ZrCuSiAs-type LaZnAsO (P4/nmm) by DFT (r2SCAN) -> κ_lat along the highest-conductivity axis (T = 300 K, r²SCAN) 7.63 W/(m K)